We ran DFT-HSE06 on a (11-20) film of La2PtPd (parent-cubic {110} orientation, thickness of about 8 Å, with replacement of the outermost lanthanum by lutetium) and found that its calculated E_gap is 0.00 eV.